reduced-density amorphous InGaZnO4 (ρ = 4.75 g cm⁻³), In atom (bonded to 4 O at 2.03 to 2.25 Å), non-defective cell, melt-quench realization 3 by r²SCAN with semicore states (remark: such values missed their lab check, which had only other elements; a learned potential made the glass) → quadrupole coupling C_Q of ¹¹⁵In 425 MHz